First-principles data

With r²SCAN+D3(BJ), we obtain for Hf2SnS6 (P-3m1) a lowest zone-centre optic mode frequency (negative when imaginary) of 19.45 cm⁻¹.